Calculated properties

formula	symmetry	method	result
monoclinic CrAmO6	C2, monoclinic	r2SCAN+rVV10	mean net atomic charge of Cr from Bader analysis 2.19 e; mean net atomic charge of Am from Bader analysis 2.61 e; mean net atomic charge of O from Bader analysis -0.80 e
tetragonal NbMo2O6	P4_2nm, tetragonal	r2SCAN+U	mean net atomic charge of Nb from Bader analysis 2.89 e; mean net atomic charge of Mo from Bader analysis 2.22 e; mean net atomic charge of O from Bader analysis -1.22 e
triclinic Li2NpMo2O10	P-1, triclinic	r2SCAN+U	mean net atomic charge of Li from Bader analysis 0.92 e; mean net atomic charge of Np from Bader analysis 2.95 e; mean net atomic charge of Mo from Bader analysis 2.79 e; mean net atomic charge of O from Bader analysis -1.04 e
Rb2SrMgI6	R-3	r2SCAN+rVV10	mean net atomic charge of Rb from Bader analysis 0.85 e; mean net atomic charge of Sr from Bader analysis 1.54 e; mean net atomic charge of Mg from Bader analysis 1.69 e; mean net atomic charge of I from Bader analysis -0.82 e
LiBNH5	Pbca	r2SCAN+rVV10	mean net atomic charge of Li from Bader analysis 0.90 e; mean net atomic charge of B from Bader analysis 1.94 e; mean net atomic charge of N from Bader analysis -1.51 e; mean net atomic charge of H from Bader analysis -0.27 e
tetragonal Sr2RhPd4Sn3	P-4m2, tetragonal	DFT-r2SCAN	mean net atomic charge of Sr from Bader analysis 1.41 e; mean net atomic charge of Rh from Bader analysis -0.46 e; mean net atomic charge of Pd from Bader analysis -0.75 e; mean net atomic charge of Sn from Bader analysis 0.22 e
Rb3Nb6SBr17	C2/c	r2SCAN+rVV10	mean net atomic charge of Rb from Bader analysis 0.87 e; mean net atomic charge of Nb from Bader analysis 1.50 e; mean net atomic charge of S from Bader analysis -1.41 e; mean net atomic charge of Br from Bader analysis -0.60 e
tetragonal Ba3Tb2O5Cl2	I4/mmm, tetragonal	DFT-r2SCAN	mean net atomic charge of Ba from Bader analysis 1.57 e; mean net atomic charge of Tb from Bader analysis 2.10 e; mean net atomic charge of O from Bader analysis -1.45 e; mean net atomic charge of Cl from Bader analysis -0.83 e
tetragonal CuAu2Zn	P4/mmm, tetragonal	DFT-r2SCAN	mean net atomic charge of Cu from Bader analysis 0.36 e; mean net atomic charge of Au from Bader analysis -0.50 e; mean net atomic charge of Zn from Bader analysis 0.65 e
monoclinic Hg5At2	C2/m, monoclinic	r2SCAN+rVV10	mean net atomic charge of Hg from Bader analysis 0.08 e; mean net atomic charge of At from Bader analysis -0.20 e
SrPdAgSb2	I-4m2	r2SCAN+rVV10	mean net atomic charge of Sr from Bader analysis 1.43 e; mean net atomic charge of Pd from Bader analysis -0.54 e; mean net atomic charge of Ag from Bader analysis -0.17 e; mean net atomic charge of Sb from Bader analysis -0.36 e
Cs3Li2UCl9	P-3m1	r2SCAN+U	mean net atomic charge of Cs from Bader analysis 0.88 e; mean net atomic charge of Li from Bader analysis 0.91 e; mean net atomic charge of U from Bader analysis 2.41 e; mean net atomic charge of Cl from Bader analysis -0.76 e
tetragonal PdPt2Cu	P4/mmm, tetragonal	DFT-r2SCAN	mean net atomic charge of Pd from Bader analysis 0.13 e; mean net atomic charge of Pt from Bader analysis -0.27 e; mean net atomic charge of Cu from Bader analysis 0.42 e
monoclinic MgZn2Al6	C2/m, monoclinic	DFT-r2SCAN	mean net atomic charge of Mg from Bader analysis 1.55 e; mean net atomic charge of Zn from Bader analysis -0.69 e; mean net atomic charge of Al from Bader analysis -0.03 e
monoclinic Li2Pb5Cl12	C2/m, monoclinic	r2SCAN+rVV10	mean net atomic charge of Li from Bader analysis 0.91 e; mean net atomic charge of Pb from Bader analysis 1.36 e; mean net atomic charge of Cl from Bader analysis -0.72 e
Na4Sr2GeP4	Cc	r2SCAN+rVV10	mean net atomic charge of Na from Bader analysis 0.82 e; mean net atomic charge of Sr from Bader analysis 1.40 e; mean net atomic charge of Ge from Bader analysis 0.56 e; mean net atomic charge of P from Bader analysis -1.66 e
tetragonal Mg3ZrPd12	P4/mmm, tetragonal	DFT-r2SCAN	mean net atomic charge of Mg from Bader analysis 1.62 e; mean net atomic charge of Zr from Bader analysis 1.83 e; mean net atomic charge of Pd from Bader analysis -0.56 e
orthorhombic LaCuSnS3	Pnma, orthorhombic	DFT-r2SCAN	mean net atomic charge of La from Bader analysis 1.89 e; mean net atomic charge of Cu from Bader analysis 0.48 e; mean net atomic charge of Sn from Bader analysis 1.09 e; mean net atomic charge of S from Bader analysis -1.16 e
KCd3Cl7·4H2O	P21/m	r2SCAN+rVV10	mean net atomic charge of K from Bader analysis 0.88 e; mean net atomic charge of Cd from Bader analysis 1.24 e; mean net atomic charge of O from Bader analysis -1.24 e; mean net atomic charge of H from Bader analysis 0.62 e; mean net atomic charge of Cl from Bader analysis -0.66 e
hexagonal Sr3Zn2Al4	P-6m2, hexagonal	DFT-r2SCAN	mean net atomic charge of Sr from Bader analysis 1.34 e; mean net atomic charge of Zn from Bader analysis -0.85 e; mean net atomic charge of Al from Bader analysis -0.58 e
monoclinic AgScSi2O6	C2/c, monoclinic	DFT-r2SCAN	mean net atomic charge of Ag from Bader analysis 0.71 e; mean net atomic charge of Sc from Bader analysis 2.16 e; mean net atomic charge of Si from Bader analysis 3.33 e; mean net atomic charge of O from Bader analysis -1.59 e
rhombohedral NaCuF2	R-3m, rhombohedral	DFT-r2SCAN	mean net atomic charge of Na from Bader analysis 0.90 e; mean net atomic charge of Cu from Bader analysis 0.66 e; mean net atomic charge of F from Bader analysis -0.78 e
monoclinic Zr4PTe5	C2/m, monoclinic	r2SCAN+rVV10	mean net atomic charge of Zr from Bader analysis 1.67 e; mean net atomic charge of P from Bader analysis -2.03 e; mean net atomic charge of Te from Bader analysis -0.93 e
triclinic RbFeAs2O7	P-1, triclinic	r2SCAN+U	mean net atomic charge of Rb from Bader analysis 0.90 e; mean net atomic charge of Fe from Bader analysis 2.06 e; mean net atomic charge of As from Bader analysis 2.83 e; mean net atomic charge of O from Bader analysis -1.23 e